| Crystal | Space group | Case | lab value | Functional | Result |
|---|---|---|---|---|---|
| ordered AuGa0.5Al1.5 | P-4m2, tetragonal | - | - | r2SCAN | E_form -0.41 eV/atom |
| CuZn2AlS4 | I-42m, tetragonal | temperature: 300, bands: hse06, carriers: holes, doping: 19 | - | perturbation theory (r²SCAN) | ε_∞ (AMSET input) 5.7 |
| GaAl(PO4)2 | C2, monoclinic | - | - | r2SCAN | volumetric mass density 2.78 g/cm3; energy relative to competing phases 8 meV per atom; crystal binding energy relative to isolated atoms 5.57 eV/atom |
| RbFeSe2 | Immm | - | - | r²SCAN+rVV10 | m*_DOS,e 11.19 mₑ; lightest principal electron mass 2.85 mₑ; effective electron mass m_n* in the direction of largest mass 19.84 mₑ; interband spacing to the next-higher band at the electron band edge 0.11 eV; density of states effective mass of holes m_dh 1.86 mₑ; smallest principal effective mass of holes 0.51 mₑ |
| cubic caesium potassium antimonide | - | - | - | the Wannier-Mott model (on r²SCAN's masses and permittivity) | a_exc (Wannier-Mott) 24.1 Å; exciton binding energy E_b (Wannier–Mott model) 0.049 eV |
| α-Ca(BH4)2 | Fddd | - | - | r2SCAN | net magnetic moment μ 0.00 μB per atom |
| LuO(OH) | P21/m | - | - | DD-r²SCANH with spin-orbit coupling | DD-r²SCANH E_g(min. direct) − E_g(fundamental) 0.01 eV |
| stannous chlorofluoride (SnClF) | P4/nmm, tetragonal | - | - | r²SCAN+rVV10 | volumetric mass density 4.97 g/cm3; energy relative to competing phases 36 meV per atom; crystal binding energy relative to isolated atoms 3.71 eV/atom |
| tellurium(I) iodide (TeI) | C2/m, monoclinic | - | band gap 0.78 eV (β, single crystal, thermal gap from conductivity, electrical conductivity vs temperature) | HSE06 | calculated VBM–CBM gap 0.87 eV |
| LaThP2 | R-3m, rhombohedral | - | - | PBEsol | average volume per atom 25.4 Å³/atom |
| calcium iron arsenide (CaFe2As2) | I4/mmm, tetragonal | - | - | r2SCAN | E_form -0.58 eV/atom |
| LiBe2(BO3)F2 | Ccc2, orthorhombic | - | - | r²SCAN+rVV10 | net magnetic moment μ 0.00 μB per atom |
| KSn3As3 | Pnma, orthorhombic | - | - | r²SCAN+rVV10 | volumetric mass density 5.08 g/cm3; energy relative to competing phases -30 meV per atom; crystal binding energy relative to isolated atoms 3.25 eV/atom |
| PtSn3S2 | R32, rhombohedral | - | - | r2SCAN | net magnetic moment μ 0.00 μB per atom |
| PtSnS | Pca21, orthorhombic | - | - | HSE06 | net magnetic moment μ 0.00 μB per atom |
| ZrVO3(PO4) | C2/m | - | - | r2SCAN | volumetric mass density 2.62 g/cm3; energy relative to competing phases 3 meV per atom; crystal binding energy relative to isolated atoms 6.24 eV/atom |